At the r2SCAN level, W2In2O5 [P2_1/c, #14] shows a ΔHf of -1.72 eV per atom.